First-principles data

At the GW (G0W0 from r2SCAN) level, Na7NbO6 [R3] shows a computed band gap of 4.82 eV.

According to TASK, Fr2Ag3Cl5 [C2/m] has a computed smallest direct gap of 3.997 eV.

At the HSE level, HfZrTa2N4 [Pmm2] shows a computed band gap of 0.00 eV.

According to GGA-PBEsol, BSi2Bi [I-42d] has a density of states within about 0.2 eV of the Fermi level of 0.166 states/eV per atom, a shear modulus (Hill average) of 50.49 GPa, a Young's modulus (Hill average) of 127.3 GPa, an elastic constant C11 of 146.4 GPa, an elastic constant C12 of 54.65 GPa and an elastic constant C13 of 66.87 GPa.

According to HSE, ordered ZnSe0.75Te0.25 [R3m] has a computed band gap of 1.49 eV.

At the r²SCAN level, ZrTi3Ag4 [P4mm] shows a phonon-limited resistivity at 300 K of 22.4 μΩ cm.

At the r²SCAN level, Ir5RhSi4 [C2/m] (+1.2% biaxial strain in the (001) plane) (remark: without LO-TO splitting) shows a highest zone-center phonon frequency of 458 cm-1.

According to GGA-PBEsol, rutile germanium oxide (+3% shear strain between [001] and [100]) has an energy relative to the unstrained cell of 3.740 meV/atom and a shear stress of 4.216 GPa.

According to HSE, Mg2SiGeBi4 [I-4] has a volume of 33.5 Å³/atom.

According to GGA-PBEsol, Ca5Mg [P4/mmm] has a bulk modulus of 20 GPa.

According to HSE, Rb2ThCl4IBr [Cm] (on the lattice of Cs2ThCl4IBr) has a computed smallest direct gap of 5.466 eV.

At the optPBE-vdW level, Ag2HgGeS3Te [Cm] shows a shear modulus (Hill average) of 12.75 GPa, a Young's modulus (Hill average) of 34.35 GPa, a Poisson's ratio (Hill average) of 0.347, a longitudinal speed of sound in a polycrystal of 3.096 km/s, a transverse speed of sound in a polycrystal of 1.500 km/s and an elastic Debye temperature of 169.2 K.

At the rigid-ion Morse (force field) level, magnesia [P42/mnm] (-1% uniaxial strain along [110]) shows an energy relative to the unstrained cell of 0.314 meV/atom and a uniaxial stress, positive in tension of -0.783 GPa.

According to GAM, HfPdAgAl [F-43m] has a density of states within about 0.2 eV of the Fermi level of 0.370 states/eV per atom, a mean Fermi velocity of 4.713 10⁵ m/s, a shear modulus (Hill average) of 38.90 GPa, a Young's modulus (Hill average) of 106.3 GPa, an elastic constant C11 of 148.0 GPa and an elastic constant C12 of 124.1 GPa.

At the HSEsol level, PbRu2O6 [P-31m] shows a computed band gap of 0.00 eV.

According to HSE, Ag4Al [Immm] has a volume of 17.2 Å³/atom.